r2SCAN run on TaIr₃ [I4/mmm] finished: bulk modulus = 346 GPa